First-principles data

When a Ga atom (bonded to 4 O; to 5 O without the defect; 2.37 Å from the defect) at an O vacancy holding one H (charge +1; as H on metal; the missing O was bonded to 3 Ga; nearest metals Ga at 1.9 Å, Ga at 2.4 Å, Ga at 2.8 Å, Zn at 2.9 Å and Zn at 3.4 Å) in amorphous Ga-Zn-O with Ga:Zn = 1:1 is calculated with LAK on r2SCAN geometries (remark: such values missed their lab check; a learned potential made the glass), the C_Q (e²qQ/h) of ⁷¹Ga is 41.1 MHz. When a Ga atom (with a share of the trapped electrons; neighbours O at 1.90, 1.91 and 1.93 Å; nearest metal Zn at 2.60 Å; 5.35 Å from the defect) at interstitial H (charge -1; as a hydroxyl; nearest metals Zn at 2.5 Å, Zn at 2.6 Å, Ga at 2.7 Å, Zn at 2.7 Å and Ga at 2.7 Å) in amorphous Ga-Zn-O with Ga:Zn = 1:2 is calculated with LAK on r2SCAN geometries (remark: such values missed their lab check; a learned potential made the glass; metals trap two of the electrons, and in HSE06 such forms are almost never as stable as charge +1; includes a lasting rearrangement of the glass; the sign means little, as η is near 1), the C_Q (e²qQ/h) of ⁷¹Ga is -21.9 MHz and the EFG asymmetry parameter η is 0.93. We ran LAK on r2SCAN geometries on a Ga atom (bonded to 4 O; 3.69 Å from the defect) at interstitial H (charge -1; as a hydroxyl; nearest metals Ga at 2.5 Å, Ga at 2.8 Å, Ga at 2.8 Å, Ga at 2.8 Å and Zn at 3.2 Å) in amorphous Ga-Zn-O with Ga:Zn = 5:1 (remark: such values missed their lab check; a learned potential made the glass; metals trap two of the electrons) and found that its C_Q (e²qQ/h) of ⁷¹Ga is 26.7 MHz. We ran DFT-r2SCAN on a Ga atom (with a share of the trapped electrons; neighbours O at 1.88, 1.90 and 1.94 Å; nearest metal Ga at 2.55 Å; 1.68 Å from the defect) at an O vacancy (charge 0; the missing O was bonded to 2 In and 2 Ga; nearest metals Ga at 1.6 Å, Ga at 1.7 Å, In at 2.6 Å, In at 2.8 Å and Ga at 3.4 Å) in amorphous In-Ga-O with In:Ga = 2:1 (remark: such values missed their lab check; a learned potential made the glass; includes a lasting rearrangement of the glass; the sign means little, as η is near 1) and found that its C_Q (e²qQ/h) of ⁷¹Ga is 17.7 MHz and its EFG asymmetry parameter η is 0.97. We ran HSE06 on r2SCAN geometries on a Ga atom (bonded to 5 O; 3.00 Å from the defect) at an O vacancy with one H 2.6 Å away (charge -1; as H on metal; the missing O was bonded to 2 In and 1 Ga; the metals nearest to the vacant site are Ga at 1.6 Å, In at 1.9 Å, In at 2.0 Å, Ga at 3.6 Å and In at 3.7 Å) in amorphous In-Ga-O with In:Ga = 1:1 (remark: such values missed their lab check; a learned potential made the glass; metals trap two of the electrons, and in HSE06 such forms are almost never as stable as charge +1) and found that its C_Q (e²qQ/h) of ⁷¹Ga is 10.9 MHz. When a Ga atom (bonded to 4 O; 3.58 Å from the defect) at an O vacancy holding one H (charge +1; as H on metal; the missing O was bonded to 3 Ga; nearest metals Ga at 1.8 Å, Ga at 1.9 Å, Ga at 2.8 Å, Ga at 3.5 Å and Ga at 3.7 Å) in amorphous Ga-Zn-O with Ga:Zn = 2:1 is calculated with HSE06 on r2SCAN geometries (remark: such values missed their lab check; a learned potential made the glass; includes a lasting rearrangement of the glass), the C_Q (e²qQ/h) of ⁷¹Ga is 16.4 MHz. When a Ga atom (bonded to 5 O; 2.68 Å from the defect) at interstitial H (charge -1; as a hydroxyl; nearest metals Ga at 2.2 Å, Ga at 2.3 Å, Ga at 2.3 Å, Ga at 2.6 Å and Ga at 2.7 Å) in amorphous In-Ga-O with In:Ga = 1:5 is calculated with LAK on r2SCAN geometries (remark: such values missed their lab check; a learned potential made the glass; metals trap two of the electrons, and in HSE06 such forms are almost never as stable as charge +1; includes a lasting rearrangement of the glass), the C_Q (e²qQ/h) of ⁷¹Ga is -20.8 MHz. When a Ga atom (bonded to 4 O; 3.23 Å from the defect) at interstitial H (charge -1; as H on metal; nearest metals In at 1.8 Å, Zn at 2.5 Å, Ga at 2.9 Å, In at 3.1 Å and Ga at 3.1 Å) in InGaZnO4 quenched into the amorphous state at 3 K ps⁻¹ is calculated with LAK on r2SCAN geometries (remark: such values missed their lab check; a learned potential made the glass; usually not the lowest form at this charge; includes a lasting rearrangement of the glass), the C_Q (e²qQ/h) of ⁷¹Ga is -13.1 MHz. We ran LAK on r2SCAN geometries on a Ga atom (bonded to 5 O; to 4 O without the defect; 3.77 Å from the defect) at interstitial H (charge -1; as H on metal; nearest metals Ga at 1.6 Å, Ga at 1.8 Å, Zn at 2.8 Å, Ga at 3.1 Å and In at 3.2 Å) in amorphous 1:4:1 indium-gallium-zinc oxide (remark: such values missed their lab check; a learned potential made the glass; usually not the lowest form at this charge) and found that its C_Q (e²qQ/h) of ⁷¹Ga is -11.5 MHz. When a Ga atom (bonded to 4 O; 3.13 Å from the defect) at an O vacancy with one H 2.9 Å away (charge -1; as H on metal; the missing O was bonded to 1 In, 1 Ga and 2 Zn; the metals nearest to the vacant site are Ga at 1.7 Å, In at 1.9 Å, Zn at 2.2 Å, Zn at 2.3 Å and In at 3.6 Å) in amorphous 3:2:1 indium-gallium-zinc oxide is calculated with HSE06 on r2SCAN geometries (remark: such values missed their lab check; a learned potential made the glass; it may ionize in a larger cell; metals trap two of the electrons, and in HSE06 such forms are almost never as stable as charge +1; the sign means little, as η is near 1), the C_Q (e²qQ/h) of ⁷¹Ga is 16.3 MHz. When a Ga atom (bonded to 4 O; 3.89 Å from the defect) at an O vacancy (charge 0; the missing O was bonded to 1 In and 2 Ga; nearest metals Ga at 1.5 Å, In at 1.5 Å, Ga at 2.5 Å, Ga at 3.3 Å and In at 3.4 Å) in amorphous In-Ga-O with In:Ga = 1:2 is calculated with DFT-r2SCAN (remark: such values missed their lab check; a learned potential made the glass), the C_Q (e²qQ/h) of ⁷¹Ga is -13.8 MHz and the EFG asymmetry parameter η is 0.32. We ran HSE06 on r2SCAN geometries on a Ga atom (bonded to 5 O; 2.60 Å from the defect) at interstitial H (charge +1; as a hydroxyl; nearest metals In at 2.5 Å, In at 2.6 Å, Ga at 2.6 Å, Zn at 2.7 Å and In at 2.7 Å) in amorphous 2:1:3 indium-gallium-zinc oxide (remark: such values missed their lab check; a learned potential made the glass) and found that its C_Q (e²qQ/h) of ⁷¹Ga is -16.7 MHz. We ran LAK on r2SCAN geometries on a Ga atom (bonded to 4 O; 2.68 Å from the defect) at interstitial H (charge -1; as H on metal; nearest metals In at 1.8 Å, In at 2.1 Å, Ga at 2.7 Å, Ga at 2.8 Å and In at 3.2 Å) in amorphous 2:3:1 indium-gallium-zinc oxide (remark: such values missed their lab check; a learned potential made the glass; the structure isn't a minimum in HSE06; usually not the lowest form at this charge; includes a lasting rearrangement of the glass) and found that its C_Q (e²qQ/h) of ⁷¹Ga is -12.0 MHz. When a Ga atom (bonded to 4 O; 2.55 Å from the defect) at an O vacancy (charge +2; the missing O was bonded to 3 Ga; nearest metals Ga at 2.0 Å, Ga at 2.2 Å, Ga at 2.6 Å, Ga at 3.1 Å and Ga at 3.4 Å) in Ga2O3 with an amorphous structure is calculated with DFT-r2SCAN (remark: such values missed their lab check; a learned potential made the glass), the C_Q (e²qQ/h) of ⁷¹Ga is 32.8 MHz and the EFG asymmetry parameter η is 0.70. When a Ga atom (bonded to 5 O; 2.50 Å from the defect) at interstitial H (charge +1; as a hydroxyl; nearest metals In at 2.5 Å, In at 2.5 Å, Ga at 2.5 Å, Ga at 2.5 Å and In at 2.9 Å) in amorphous 2:1:1 indium-gallium-zinc oxide is calculated with HSE06 on r2SCAN geometries (remark: such values missed their lab check; a learned potential made the glass), the C_Q (e²qQ/h) of ⁷¹Ga is -19.9 MHz. We ran LAK on r2SCAN geometries on a Ga atom (with a share of the trapped electrons; neighbours O at 1.91, 1.91 and 1.98 Å; nearest metal In at 2.68 Å; 2.96 Å from the defect) at interstitial H (charge -1; as a hydroxyl; nearest metals Ga at 2.4 Å, Zn at 2.4 Å, In at 2.7 Å, Ga at 3.0 Å and Ga at 3.0 Å) in amorphous In-Ga-Zn oxide (In:Ga:Zn = 1:3:2) (remark: such values missed their lab check; a learned potential made the glass; metals trap two of the electrons, and in HSE06 such forms are almost never as stable as charge +1; the sign means little, as η is near 1) and found that its C_Q (e²qQ/h) of ⁷¹Ga is -21.3 MHz and its EFG asymmetry parameter η is 0.93. When a Ga atom (bonded to 6 O; to 4 O without the defect; 3.70 Å from the defect) at interstitial H (charge -1; as H on metal; nearest metals Ga at 1.6 Å, Zn at 2.2 Å, Zn at 2.6 Å, Ga at 3.1 Å and Ga at 3.2 Å) in amorphous In-Ga-Zn oxide (In:Ga:Zn = 1:2:1) is calculated with DFT-r2SCAN (remark: such values missed their lab check; a learned potential made the glass; usually not the lowest form at this charge; includes a lasting rearrangement of the glass), the C_Q (e²qQ/h) of ⁷¹Ga is -29.7 MHz and the EFG asymmetry parameter η is 0.31. When a Ga atom (bonded to 4 O at 1.80 to 1.93 Å) in amorphous 1:3:6 indium-gallium-zinc oxide (defect-free, quenched sample 6) is calculated with r2SCAN with semicore states (remark: such values missed their lab check; a learned potential made the glass), the C_Q (e²qQ/h) of ⁷¹Ga is -23.2 MHz. When a Ga atom (with a share of the trapped electrons; neighbours O at 1.85, 1.86 and 1.95 Å; nearest metal Zn at 2.45 Å; 1.65 Å from the defect) at an O vacancy (charge 0; the missing O was bonded to 1 Ga and 2 Zn; nearest metals Zn at 1.6 Å, Zn at 1.6 Å, Ga at 1.6 Å, Zn at 3.2 Å and Zn at 3.4 Å) in amorphous Ga-Zn-O with Ga:Zn = 1:5 is calculated with HSE06 on r2SCAN geometries (remark: such values missed their lab check; a learned potential made the glass), the C_Q (e²qQ/h) of ⁷¹Ga is 18.6 MHz and the EFG asymmetry parameter η is 0.63. We ran LAK on r2SCAN geometries on a Ga atom (bonded to 5 O at 1.84 to 2.10 Å) in amorphous 2:1:2 indium-gallium-zinc oxide (defect-free, quenched sample 6) (remark: such values missed their lab check; a learned potential made the glass) and found that its C_Q (e²qQ/h) of ⁷¹Ga is -22.0 MHz.